DFT results

- WCoGe [Pnma, no. 62]: SevenNet-l3i5 (machine-learned potential) (remark: doubtful: it relaxed to a cell whose proportions differ from the given one's by over 8%) polycrystalline shear modulus in the Voigt-Reuss-Hill approximation 49.32 GPa, E_VRH 138.1 GPa, Poisson's ratio (Voigt–Reuss–Hill average) 0.400, polycrystalline longitudinal elastic wave velocity v_l 4.770 km s⁻¹, speed of sound (shear waves, polycrystal) 1.948 km s⁻¹, θ_D from the mean sound velocity 276.2 K
- MgCu₄P₂ [R3̄m, no. 166], under uniaxial strain of -2% in the [112̄0] direction: r²SCAN near-Fermi-level density of states (DOS, window half-width ≈ 0.2 eV) 0.131 states/eV per atom, E_strained − E_unstrained 1.137 meV/atom, uniaxial normal stress (compression negative) -1.114 GPa
- NbMo₃Co₃ [P6̄m2, no. 187], under uniaxial strain of -1.5% in the [112̄0] direction: HSEsol near-Fermi-level density of states (DOS, window half-width ≈ 0.2 eV) 0.605 states/eV per atom
- A15 vanadium-gallium: r²SCAN mass density 6.859 g/cm^3, mean NN distance 2.450 angstrom, lattice constant a 4.759 angstrom, avg. NN distance at the V site (14 neighbors) 2.765 angstrom [measured: density = 6.6 g/cm³ (A15 (Cr3Si type)), a = 4.817 Å (A15)]
- Ta₈Nb₂MnMo [I4/mmm, no. 139]: SevenNet-0 (machine-learned potential) polycrystalline shear modulus in the Voigt-Reuss-Hill approximation 27.01 GPa, E_VRH 77.74 GPa, single-crystal elastic constant C11 259.9 GPa, single-crystal elastic constant C12 198.8 GPa, single-crystal elastic constant C13 192.7 GPa, single-crystal elastic constant C33 234.3 GPa
- Pt₃Pd₄Sn [C2/m, no. 12]: r²SCAN formation energy per atom -0.25 eV atom⁻¹
- Sc3UCo6Ge2 [P3m1]: PBEsol+SOC volume per atom 13.7 Å^3/atom
- Ba₂CoCuN [P4/mmm, no. 123]: MACE-MPA-0 (machine-learned potential) volume per atom 23.9 Å^3/atom